DFT-HSE06 gives Ni₂MgSi₂ [#164] a density of 4.99 g/cm³ and an energy above competing phases of 37 meV/atom.